Computed values

Crystal  Space group  Method  Result
Pb2OF2  P4_2/nmc  r2SCAN  electron occupation of the 6s subshell per lead atom 1.8; barycentre of the filled part of the Pb 6s band referenced to the valence band edge E_v -5.13 eV; electron occupation of the 6p subshell per lead atom 0.9; barycentre of the filled part of the Pb 6p band referenced to the valence band edge E_v -2.56 eV; electron occupation of the 2p subshell per oxygen atom 4.9; barycentre of the filled part of the O 2p band referenced to the valence band edge E_v -1.76 eV
RbInOSe  Pmc21  HSE06  calculated E_g 2.56 eV
Cs3SiS3  C2/m  r2SCAN+rVV10  E(VB) − E(VB−1) 0.38 eV
Sc2MgGaN  P4/mmm  r2SCAN  imaginary part of the dielectric constant due to interband transitions at 3 eV 14; imaginary part of the dielectric constant due to interband transitions at 5 eV 7.8
Ti12NiAl3  P4/mmm  r2SCAN  Ti 3d PDOS at E_F (states/eV/Ti atom) 1.13; Ni 3d PDOS at E_F (states/eV/Ni atom) 0.60; Al 3p PDOS at E_F (states/eV/Al atom) 0.14
MoP4O12  P-1  r2SCAN+U  formation energy from the elements -2.28 eV/atom
FeNi3  C2/m  r2SCAN  unscreened free-electron (Drude) plasma energy 6.66 eV; minimum Drude plasma frequency over polarization directions 6.15 eV; lowest bulk plasmon energy 11.66 eV; localized surface plasmon resonance quality factor −ε_1/ε_2 at 633 nm 0.29; solar energy absorption of an opaque layer 31 %; daylight transmission at 10 nm thickness 17 %
NdYBr5  P2_1/m  r2SCAN+rVV10  m_e* 1.70 m_0
Ca3AgAl3Ge2  P-62m  r2SCAN  formation energy from the elements -0.55 eV/atom
C30H22Cl2N2O4Pt  P-1  r2SCAN+rVV10  principal EFG component V_zz at the N site 3.79 ×10²¹ V/m²; electric field gradient asymmetry η at the nitrogen nucleus 0.92; N quadrupolar coupling constant C_Q (absolute value) 1.87 MHz; highest zero-field quadrupole resonance frequency of the N nuclei 1.83 MHz; principal EFG component V_zz at the Cl site 20.5 ×10²¹ V/m²; electric field gradient asymmetry η at the chlorine nucleus 0.10
K3ScSi2O7  P6_3/mmc  r2SCAN with spin–orbit coupling  valence-band spin splitting Δ_v 0.00 meV; k-linear spin-splitting coefficient of the valence band 0.00 eV Å; conduction band spin-splitting energy 0.00 meV; spin-splitting coefficient α_CB 0.00 eV Å
K2GaI5  I4mm  r2SCAN+rVV10  m_e* 0.49 m_0
Sc2MnPtC  P4/mmm  r2SCAN  plasma energy 4.03 eV; v_F,rms 5.47 ×10⁵ m/s; electrical resistivity times electron MFP 17.3 ×10⁻¹⁶ Ω m²; lowest plasma frequency ω_p 3.57 eV; highest plasma frequency ω_p in any direction 4.82 eV; ρ × λ (best axis) 13.2 ×10⁻¹⁶ Ω m²
Y6Ag16Al7  Fm-3m  r2SCAN  imaginary part of the dielectric constant due to interband transitions at 0.5 eV 135; imaginary part of the dielectric constant due to interband transitions at 0.75 eV 70; imaginary part of the dielectric constant due to interband transitions at 1 eV 45; imaginary part of the dielectric constant due to interband transitions at 1.25 eV 36; imaginary part of the dielectric constant due to interband transitions at 1.5 eV 21; imaginary part of the dielectric constant due to interband transitions at 2 eV 12
Ti2MnIr2CuAl2  P-4m2  r2SCAN  imaginary part of the dielectric constant due to interband transitions at 0.5 eV 34; imaginary part of the dielectric constant due to interband transitions at 0.75 eV 30; imaginary part of the dielectric constant due to interband transitions at 1 eV 15; imaginary part of the dielectric constant due to interband transitions at 1.25 eV 16; imaginary part of the dielectric constant due to interband transitions at 1.5 eV 17; imaginary part of the dielectric constant due to interband transitions at 2 eV 21
SrMn2O4  Pmmn  r2SCAN+U  largest on-site spin moment (sphere-integrated) 3.30 μ_B; average spin splitting within 1 eV below the valence band maximum 0.018 eV; mean spin-splitting energy over the first 1 eV of the unoccupied bands 0.006 eV; ΔE (lowest non-altermagnetic order minus lowest altermagnetic order) 0.2 meV per magnetic atom
Na3Tl2RuO6  C2/m  r2SCAN  nearest-neighbour bond length d(Ru–O) 2.00 Å; nearest-neighbour bond length d(Na–O) 2.35 Å; nearest-neighbour bond length d(Tl–O) 2.37 Å
LiCmSe2  I4_1/amd  r2SCAN  Cm spin moment magnitude (with SOC) 6.57 μ_B
LaCu5Ga7  Imm2  r2SCAN  width of the energy range where the principal components of Re ε differ in sign 0.00 eV; ⟨ε_2^inter⟩ (800–2500 nm) 48
Y6Sn2ON  Fm-3m  r2SCAN  unscreened free-electron (Drude) plasma energy 3.92 eV; lowest bulk plasmon energy 2.12 eV; width of the transparent region above the plasmon frequency 0.00 eV; localized surface plasmon resonance quality factor −ε_1/ε_2 at 633 nm 0.86; solar energy absorption of an opaque layer 48 %; daylight transmission at 10 nm thickness 61 %
Ba2FeMoO6  Immm  r2SCAN+U  principal EFG component V_zz at the Mo site -1.75 ×10²¹ V/m²; electric field gradient asymmetry η at the molybdenum nucleus 0.64; Mo quadrupolar coupling constant C_Q (absolute value) 0.930 MHz; highest zero-field quadrupole resonance frequency of the Mo nuclei 0.261 MHz
ScB9N  R-3m  r2SCAN  average QTAIM atomic volume of Sc 10.3 Å3; average QTAIM atomic volume of B 7.2 Å3; average QTAIM atomic volume of N 12.2 Å3
TiV2Pd9  P4/mmm  r2SCAN  average Bader charge of Ti 1.60 e; average Bader charge of V 1.27 e; average Bader charge of Pd -0.46 e
AgMgSn2Se4  P2/m  r2SCAN  elastic tensor component C44 32.2 GPa; elastic tensor component C55 32.6 GPa; elastic tensor component C66 28.5 GPa; elastic tensor component C15 -8.1 GPa; elastic tensor component C25 7.3 GPa; elastic tensor component C35 0.1 GPa
Rb2NpI2Cl4  C2/m  r2SCAN+rVV10 shifted to the HSE06 gap  lowest photon energy with direct absorption coefficient α_dir ≥ 1 μm⁻¹ 3.10 eV; calculated blueshift of the absorption onset from the bandgap 0.17 eV; lowest photon energy with direct absorption coefficient α_dir ≥ 10 μm⁻¹ 3.83 eV; coefficient of direct absorption for 589 nm light 0.00 per μm; maximum theoretical PV efficiency for a 0.5-micrometer-thick absorber (direct absorption only) 2.7 %
SrPb2NpO8  Cmmm  HSE06  calculated E_g 2.14 eV
CaFe2(PO4)2(OH)  Pbam  r2SCAN+U  formation energy from the elements -2.38 eV/atom
InPuSnBr6  P-31c  r2SCAN+rVV10  abs(m_spin) on Pu (SOC) 4.64 μ_B; net μ_spin (SOC) 4.86 μB per formula unit
Mn3RhAs4  P2/m  r2SCAN  density of states at the Fermi energy 0.34 per eV per atom
K2NaLaF6  P2_1/c  r2SCAN  E(VB) − E(VB−1) 0.00 eV
BaRh4B4  P42/n  r2SCAN  volume-specific absorption cross-section σ_abs/V of a small sphere in H₂O (400–700 nm) 14 μm²/μm³; volume-specific absorption cross-section σ_abs/V of a small sphere in H₂O (700–1350 nm) 5.0 μm²/μm³
Pd4Pt2Ga  P1  r2SCAN  average QTAIM atomic volume of Pd 14.8 Å3; average QTAIM atomic volume of Pt 16.8 Å3; average QTAIM atomic volume of Ga 11.3 Å3